Computed values

At the hybrid DFT (HSE06) level, Zn2RuZr3 [I4/mmm] (ordered I4/mmm structure with 67% unlike-atom pairs) (remark: doubtful: it includes the strain energy of another functional's geometry) shows an energy difference ΔE with respect to the P4/mmm ordered configuration of 56.50 meV/atom.

According to WC, Zn3CdS3Se [P3m1] has a θ_D^el of 266.2 K.

At the LAK level, ZrAl2SrO6 [R32] (fixed BaAl2ZrO6 cell) shows a CBM effective mass of 1.33 m₀.

According to CAM-B3LYP, SnMg5S4Te2 [P3m1] (fixed Mg5ZnS4Te2 cell) has a calculated direct band gap of 4.756 eV.

According to DFT (r2SCAN), NbTaLa2N4O2 [Pm] has an atomic volume of 13.4 Å³/atom.

At the Stillinger-Weber (force field) level, ordered Cd0.25Zn0.75Te [P-4m2] shows an arithmetic mean of the Voigt and Reuss shear moduli of 20.09 GPa, a Young's modulus (Voigt–Reuss–Hill average) of 53.10 GPa, a stiffness matrix element C11 of 82.57 GPa, a stiffness matrix element C12 of 30.56 GPa, a stiffness matrix element C13 of 37.51 GPa and a stiffness matrix element C33 of 69.38 GPa.

At the PET-OMat-S (machine-learned potential) level, NbRb2Br4I2 [I4/mmm] shows an atomic volume of 39.1 Å³/atom.

At the DFT (LDA) level, CH5NO2 [Pc] (at p = 4 GPa) shows a calculated band gap of 4.02 eV.